Simulation summary

KBiHf2O6 (Amm2), +1.5% biaxial strain in the (001) plane
functional: DFT-PBE
d_max from K to its first coordination shell: 3.608 Å
strain perpendicular to the (001) plane: -1.218 %